First-principles data

crystal & space group & method & result \\
\hline
VAuO$_4$ & C2/c & r2SCAN & density 5.56 g/cm3; energy relative to competing phases 27 meV atom⁻¹; cohesive energy E$_c$ 4.72 eV atom⁻¹ \\
Sb$_2$AsI$_9$Br$_6$Cl$_{18}$ & P$\bar{1}$ & rev-vdW-DF2 & density 3.66 g/cm3; energy relative to competing phases 41 meV atom⁻¹ \\
Hf6Al3Ge7Te2 & I-4m2 & r2SCAN+rVV10 & density 9.44 g/cm3; cohesive energy E$_c$ 5.31 eV atom⁻¹; DOS at the Fermi level 0.289 per eV per atom \\
CaN7 & C2/m & r2SCAN & density 1.31 g/cm3; energy relative to competing phases 72 meV atom⁻¹; cohesive energy E$_c$ 4.63 eV atom⁻¹; DOS at the Fermi level 0.48 per eV per atom \\
OsRuWMg & F$\bar{4}$3m & r2SCAN & density 14.17 g/cm3; cohesive energy E$_c$ 6.14 eV atom⁻¹; DOS at the Fermi level 0.121 per eV per atom \\
Ni$_8$Cu$_2$Te$_9$ & P4 & r2SCAN & density 6.75 g/cm3; energy relative to competing phases 167 meV atom⁻¹; cohesive energy E$_c$ 3.46 eV atom⁻¹; DOS at the Fermi level 0.73 per eV per atom \\
Bi$_2$Na$_2$Cs$_2$TeS$_3$ & Pc & r2SCAN+rVV10 & density 4.53 g/cm3; energy relative to competing phases 81 meV atom⁻¹; cohesive energy E$_c$ 2.98 eV atom⁻¹ \\
double perovskite SnMgLa$_2$O$_6$ & - & r2SCAN+U & density 6.61 g/cm3; energy relative to competing phases -13 meV atom⁻¹ \\
Pt$_6$Ir$_2$Ni & Immm & r2SCAN & density 20.34 g/cm3; energy relative to competing phases 82 meV atom⁻¹; cohesive energy E$_c$ 5.85 eV atom⁻¹; DOS at the Fermi level 1.20 per eV per atom \\
Tl6W2TeO18 & P21 & r2SCAN+rVV10 & density 9.38 g/cm3; energy relative to competing phases 38 meV atom⁻¹; cohesive energy E$_c$ 4.46 eV atom⁻¹ \\
CdIn15O24 & R-3 & r2SCAN & density 7.00 g/cm3; cohesive energy E$_c$ 4.40 eV atom⁻¹; DOS at the Fermi level 0.224 per eV per atom \\
Tl$_3$VO$_4$ (thallium(I) orthovanadate) & Imm2 & r2SCAN & density 7.68 g/cm3; energy relative to competing phases 7 meV atom⁻¹; cohesive energy E$_c$ 4.45 eV atom⁻¹ \\